DFT results

## a-SiCN:H with 21 at.% H (modeled as Si<sub>46</sub>N<sub>32</sub>C<sub>26</sub>H<sub>28</sub>), reaction Si-H + HF → Si-F + H2 of one molecule with one Si-H bond, at one 1.49 Å bond picked as typical, with the attacked Si bonded to H at 1.49, N at 1.87, C at 1.88 and C at 1.98 Å, and the leaving H to 1 Si
r2SCAN+rVV10 results
remark: this method missed its lab check on reaction energies; the glass is a bond-switching model; this glass's gap and easiest reactions may be those of defects
free energy of reaction (each gas at 1 bar, with the by-product removed to the gas, 25 °C): -1.55 eV
free energy of reaction (each gas at 1 bar, with the by-product removed to the gas, 400 °C): -1.47 eV
free energy of reaction (each gas at 1 bar, with the by-product removed to the gas, 900 °C): -1.40 eV